First-principles data

With LAK on r2SCAN geometries, we obtain for an O atom (bonded to 2 In and 1 Ga; 2.18 Å from the defect) at an O vacancy holding one H (charge -1; as H on metal; the missing O was bonded to 1 In and 3 Ga; nearest metals In at 1.5 Å, Ga at 1.7 Å, Ga at 2.1 Å, Ga at 2.7 Å and Ga at 3.0 Å) in indium gallium oxide (amorphous, 1 In per 1 Ga) (remark: such values missed their lab check; a learned potential made the glass; metals trap two of the electrons, and in HSE06 such forms are almost never as stable as charge +1; includes a lasting rearrangement of the glass; the sign means little, as η is near 1) a quadrupole coupling C_Q of ¹⁷O of -5.37 MHz.

Calculations on a gallium vacancy near the interface of Al2O3 with the (0001) surface of GaN (d = 0.8 Å into GaN, interface 1: Ga-polar GaN(0001)/Al2O3) with HSE (remark: one site in one model; a metastable level; includes a wider rearrangement of the stack; this method missed its lab check) yield a transition level above valence band of GaN (-1/-2) of 1.67 eV.

Calculations on 2H-stacked MoTe2 (P63/mmc) in which antimony substitutes for 2.08% of the tellurium atoms (impurity density 5.4×10²⁰ cm⁻³) (layered bulk, neutral dopants in a periodic supercell, undoped r2SCAN+rVV10 lattice parameters, without SOC) with HSE06 on r2SCAN+rVV10 geometries (remark: not checked against measurements) yield a Fermi level below the valence band edge (undoped host with as many holes in rigid bands) of 0.141 eV and a density of states at the Fermi level (undoped host with as many holes in rigid bands) of 7.5e+21 per eV per cm³.

With r²SCAN, we obtain for Li and P co-doped wurtzite AlN (8.33% and 8.33% of cation sites, respectively) (zero external stress, single Al40Li4P4N48 SQS cell, concerted ferroelectric switching via layered hexagonal geometry) (remark: not checked against measurements) a switching barrier of 170.1 meV per formula unit, an energy of the reversed state relative to the start, with the dopants left in place of 10.9 meV per formula unit and a spontaneous polarization (half the charge switched along c) of 134.5 μC/cm².

With DD-PBE0 on HSE06 geometries, we obtain for O replacing P complexed with O replacing P (OP–OP) in zinc-blende InP (charge +1, spin 1/2, about Cs symmetry, nucleus: O with 4 In at 2.27 to 2.43 Å, part of the defect, 2.43 Å from the atom with the most spin) (remark: this charge is never the stable one) an isotropic ¹⁷O hyperfine coupling a of -104 MHz, an axial ¹⁷O hyperfine coupling b (A∥ = a + 2b) of -8.78 MHz, a quadrupole coupling eQVzz/h of ¹⁷O of 1.50 MHz and a net spin on the atom (in its Voronoi cell) of 0.084 electrons.

Calculations on an extra titanium atom in CH2-bridged organosilicate glass (SiCOH) with a CH2 bridge fraction of 0.25 (defect charge 0, energetically preferred site of each cell, arithmetic mean over cells) with r2SCAN+rVV10 on r2SCAN geometries (remark: not checked against measurements; the glass is a bond-switching model) yield a solution energy (against bulk Ti) of 1.96 eV and a solution energy (against a free Ti atom) of -2.91 eV.

Calculations on the abstraction reaction Sn(CH3)4 + CF3 → Sn(CH2)(CH3)3 + CHF3 in the gas phase with r2SCAN-D4//ωB97X-D3(BJ) yield a reaction enthalpy at 298 K of -10.5 kJ/mol.

Calculations on an added Ga atom in a-Y2O3 (net charge +3, Fermi energy at midgap, cell average over ground-state sites) with PBEsol on r2SCAN geometries (remark: not checked against measurements; a learned potential made the glass) yield a solution energy (against bulk Ga) of -1.12 eV and a solution energy (against a free Ga atom) of -4.18 eV.

Calculations on H abstraction from CH3CH2OH* forming CH2CH2OH* and H* on Rh(111) functionalized with 1.9 acac per nm² (1.57 nm² cell, acac: acetylacetonate) with optB88-vdW//rev-vdW-DF2 (remark: the same calculation in rev-vdW-DF2 missed its lab check on clean surfaces' barriers; any barrier to entering the layer is left out) yield an energy of the transition state relative to the gas-phase reactant of -0.18 eV.

Calculations on the reaction SiH4* + F* → SiH3* + HF* on Si-terminated tetragonal WSi2(112) precovered with 16.9 F per nm² (in-plane cell area 1.24 nm²) with r2SCAN+rVV10//rev-vdW-DF2 (remark: the same calculation in rev-vdW-DF2 missed its lab check on clean surfaces' barriers; the surface itself rearranges; the layer rearranges into a lower form than its reference; the layer has a lower arrangement that the search missed; the layer rearranges into a higher form than its reference, and a lower one may exist; may include a further rebuilding of the surface) yield an activation barrier from the separately adsorbed reactants of 2.42 eV.

With optB86b-vdW, we obtain for an AbC BcA-stacked parallel MgBr2-on-SnSe2 heterobilayer (site order bottom to top, uppercase = anion, coherently strained layers) (remark: not checked against measurements; sensitive to the choice of valence shells) an energy relative to AbC AbC stacking of 5.15 meV per unit cell and an interlayer spacing between the facing atomic planes of 3.246 Å.

With HSE06 ΔSCF on r2SCAN+rVV10 geometries, we obtain for a surface Hf atom (bonded to 3 O and 3 F, and to F of the adsorbate; 2.7 Å below the adsorbate-free surface's top heavy atom) beside intact adsorbed XeF2 on amorphous HfO2 with 6.7 F per nm² (coverage 0.84 per nm²) (remark: its lab check passed, but had no case like this; one small patch, and a learned potential made the glass; the surface is metastable, as it has a lower form; its calibration, in a metal, may not carry over; at best metastable, as a reacted form is lower; less sure for a transition metal in a compound) a core-level Hf 4f7/2 binding energy (from the vacuum level of the adsorbate-free surface, calibrated to one measured line) of 22.76 eV.

Calculations on an O atom (bonded to 3 In; 2.41 Å from the defect) at interstitial H (charge +1; as a hydroxyl; nearest metals In at 2.5 Å, Zn at 2.5 Å, Zn at 2.5 Å, Ga at 2.8 Å and Zn at 3.1 Å) in amorphous InGaZnO4 with HSE06 on r2SCAN geometries (remark: such values missed their lab check; a learned potential made the glass) yield a quadrupole coupling C_Q of ¹⁷O of 5.16 MHz.

Calculations on HCN(ads) → CN(ads) + H(ads) on Mo3Si(110) (Si termination, Si precoverage 17.7 nm⁻²) (in-plane cell area 1.35 nm²) with optB88-vdW//rev-vdW-DF2 (remark: not checked against measurements; the surface itself rearranges; the layer rearranges into a lower form than its reference; the search may have missed a lower arrangement of the layer) yield a reaction energy (each species adsorbed separately) of 0.34 eV.

Calculations on InAlP2 (P-4m2) with C on 12.5% of the Al sites (1.4×10²¹ cm⁻³) (ordered alloy, periodic array of neutral dopants, at the undoped r2SCAN lattice, site symmetry m, no spin-orbit coupling) with LAK on r2SCAN geometries (remark: not checked against measurements; another form is close in energy, and other methods may prefer it; the valence band edge is ill-defined) yield a calculated mean energy of the second-lowest majority-spin impurity band in the gap (above the valence band edge) of 2.06 eV, a calculated bottom of the second-lowest majority-spin impurity band in the gap (above the valence band edge) of 1.71 eV, a calculated top of the second-lowest majority-spin impurity band in the gap (above the valence band edge) of 2.26 eV, a filling of the second-lowest majority-spin impurity band in the gap of 0.0 %, a share on C of the second-lowest majority-spin impurity band in the gap of 13 % and a share on C's neighbors of the second-lowest majority-spin impurity band in the gap of 30 %.

With HSE, we obtain for Al replacing Sn complexed with Ga replacing Sn (AlSn–GaSn) in rutile SnO2 in P42/mnm (charge -1, spin 1/2, about Cs symmetry, nucleus: Sn with 6 O at 2.05 to 2.09 Å, 4.79 Å from the atom with the most spin, mean of 2 alike) (remark: the isotropic part lacks core polarization) a principal ¹¹⁹Sn hyperfine value (smallest in size) of 7.67 MHz, a principal ¹¹⁹Sn hyperfine value (middle in size) of 9.94 MHz and a principal ¹¹⁹Sn hyperfine value (largest in size) of 9.99 MHz.

With HSE06 on r2SCAN+rVV10 geometries, we obtain for a free-standing (101) film of 8 cation layers cut from polar orthorhombic (Pca21) Hf0.5Zr0.5O2 (polar axis c, Hf and Zr in alternate planes, at +1.5% biaxial strain, with 1 × (OH⁻ added on the positive face and H⁺ added on the negative face) per 38 Å² cell) (remark: not checked against measurements; sensitive to the arrangement of H; the k-mesh can miss a band edge) an electron affinity (from the bulk band edge, polarization's positive face) of 2.69 eV and an electron affinity (from the bulk band edge, polarization's negative face) of 0.94 eV.

Calculations on tetragonal (P42/nmc) HfO2 with Eu on 18.8% of the cation sites and compensating vacancies on 4.69% of the O sites (stress-free, one quasi-random Hf26Eu6O61 cell) with r2SCAN+rVV10 (remark: the tetragonal cell is distorted, and is tetragonal only on average; the atoms moved further after the cell was relaxed, which leaves some stress; nearer to cubic than to tetragonal) yield a density of 9.961 g/cm³ and an effective polar phonon frequency of 264 cm-1.

Calculations on In replacing C (InC) in ZrC in Fm-3m with r²SCAN yield a Bader charge of In of -0.50 e, a magnetic moment of In of 0 μB, a relaxation volume of 18.6 Å³, a shortest In-Zr distance of 2.63 Å and a shortest In-C distance of 3.34 Å.

With harmonic transition-state theory on rev-vdW-DF2, we obtain for SiF* dissociation to F* and Si* on the Ir(100) surface (remark: this method missed its lab check on barriers) a log10 of the forward rate constant in s⁻¹ (200 °C) of -11.4, a log10 of the forward rate constant in s⁻¹ (300 °C) of -7.1, a log10 of the forward rate constant in s⁻¹ (400 °C) of -4.1 and a log10 of the backward rate constant in s⁻¹ (300 °C, per site at unit coverages) of 7.6.

Calculations on single Sc adatom on suspended graphene with a 555-777 divacancy (3 pentagons, 3 heptagons) (as adsorbed, periodic sheet model with 70 atoms) with r2SCAN+rVV10 yield a work function (on the atom's side) of 3.22 eV.

Calculations on the removal of one surface atom as AsF3(g) on GaAs(110) slab, initially bare, with F surface coverage of 3.0 atoms per square nanometre (surface area of 1.35 nm² per cell) with r2SCAN+rVV10 (remark: not checked against measurements; a rebuilt layer, which a real surface needn't reach; an upper bound) yield a removal energy (at the easiest site found, with any ligands taken from the surface) of 4.79 eV.

With r2SCAN ΔSCF on r2SCAN+rVV10 geometries, we obtain for an O atom (in HO2; bonded to H and O) of reacted O2 (turned into HO2 (with H from the slab, on Si)) on α-cristobalite SiO2(101) with 4.9 Si-H per nm² (coverage 0.61 per nm²) (remark: its lab check passed, but had no case like this; other products may be lower) an initial-state part of the O 1s shift (relative to the substrate's own line) of 1.78 eV.

Calculations on the gas-phase ligand-exchange reaction PtF6 + In(CH3)3 → Pt(CH3)F5 + In(CH3)2F with transition-state theory with Eckart tunneling on PW6B95-D3(BJ)//ωB97X-D3(BJ) (remark: not checked against measurements; in ωB97M-V at 300 °C it's limited by collisions, so only an upper bound; one step's saddle wasn't found in DFT; overstated, as the saddle lies below the reactants; the pair may be trapped as a complex; strong spin-orbit coupling is left out) yield a log10 of the rate constant in cm³ molecule⁻¹ s⁻¹ (100 °C, high-pressure limit) of -9.7, a log10 of the rate constant in cm³ molecule⁻¹ s⁻¹ (200 °C, high-pressure limit) of -9.6, a log10 of the rate constant in cm³ molecule⁻¹ s⁻¹ (300 °C, high-pressure limit) of -9.6 and a log10 of the rate constant in cm³ molecule⁻¹ s⁻¹ (400 °C, high-pressure limit) of -9.5.